Simulation summary

DFT-r2SCAN gives AlB4Fe2V in Pmmm a volume of 8.6 Å³/atom.
DFT-r2SCAN predicts that MoRh2Zn2 in Cmmm has a volume of 14.6 Å³/atom.
r²SCAN + spin-orbit coupling gives CrInNi6 in P4/mmm a magnetocrystalline anisotropy energy per unit volume of -0.21 MJ/m³, an E_MCA of -0.12 meV per magnetic atom and a net spin magnetization of 0.17 T.
r²SCAN+rVV10 gives BiO3Tl3 in P2_1/m an electron band mass of 0.26 m0.